According to SevenNet-l3i5 (machine-learned potential), Pb2TiMnO6 (Fm-3m) (remark: not the ground state) has a longitudinal wave velocity of the polycrystalline aggregate of 5.456 km s⁻¹, an isotropic aggregate V_S of 2.978 km s⁻¹ and a Debye temperature from elastic constants of 428.7 K.
According to GFN1-xTB (tight binding), epsilon-cobalt monosilicide has a longitudinal wave velocity of the polycrystalline aggregate of 6.818 km s⁻¹, an isotropic aggregate V_S of 3.426 km s⁻¹ and a Debye temperature from elastic constants of 506.8 K. In experiments on CoSi (P213), the Debye temperature is 625 K (B20, from elastic constants).
According to DFT (PBE), In2GaAsSb2 (P3m1, No. 156) (remark: doubtful: the k-mesh, or the interpolation on it, may be too coarse) has a longitudinal wave velocity of the polycrystalline aggregate of 3.496 km s⁻¹, an isotropic aggregate V_S of 1.795 km s⁻¹ and a Debye temperature from elastic constants of 188.4 K.
According to PET-OMat-S (machine-learned potential), Ta4FeS8 (F-43m, No. 216) has a longitudinal wave velocity of the polycrystalline aggregate of 4.071 km s⁻¹, an isotropic aggregate V_S of 1.860 km s⁻¹ and a Debye temperature from elastic constants of 232.4 K.
According to PET-OMat-S (machine-learned potential), B2 TiOs (Pm-3m, No. 221) has a longitudinal wave velocity of the polycrystalline aggregate of 5.611 km s⁻¹, an isotropic aggregate V_S of 3.156 km s⁻¹ and a Debye temperature from elastic constants of 425.4 K.
At the SevenNet-l3i5 (machine-learned potential) level, B2 ScAg shows a longitudinal wave velocity of the polycrystalline aggregate of 3.909 km s⁻¹, an isotropic aggregate V_S of 1.757 km s⁻¹ and a Debye temperature from elastic constants of 215.9 K.
At the SevenNet-0 (machine-learned potential) level, BaSrTi2O6 (Fm-3m) shows a longitudinal wave velocity of the polycrystalline aggregate of 7.366 km s⁻¹, an isotropic aggregate V_S of 4.273 km s⁻¹ and a Debye temperature from elastic constants of 604.9 K.
According to DFT-LDA, zinc-blende SiGe (F-43m) has a longitudinal wave velocity of the polycrystalline aggregate of 6.446 km s⁻¹, an isotropic aggregate V_S of 3.914 km s⁻¹ and a Debye temperature from elastic constants of 469.8 K.
At the PET-MAD-S 1.6 (machine-learned potential) level, titanium arsenide (Fm-3m, No. 225) shows a longitudinal wave velocity of the polycrystalline aggregate of 5.928 km s⁻¹, an isotropic aggregate V_S of 3.500 km s⁻¹ and a Debye temperature from elastic constants of 445.9 K.
According to DFT (PBEsol), AlGaPSb (Pm, No. 6) has a longitudinal wave velocity of the polycrystalline aggregate of 5.215 km s⁻¹, an isotropic aggregate V_S of 2.971 km s⁻¹ and a Debye temperature from elastic constants of 340.0 K.
At the PET-OMat-S (machine-learned potential) level, Pt7Cu (Fm-3m, No. 225) shows a longitudinal wave velocity of the polycrystalline aggregate of 3.850 km s⁻¹, an isotropic aggregate V_S of 1.677 km s⁻¹ and a Debye temperature from elastic constants of 227.7 K.
According to PET-MAD-S 1.6 (machine-learned potential), InGaSb2 (Ima2) has a longitudinal wave velocity of the polycrystalline aggregate of 3.690 km s⁻¹, an isotropic aggregate V_S of 2.064 km s⁻¹ and a Debye temperature from elastic constants of 215.6 K.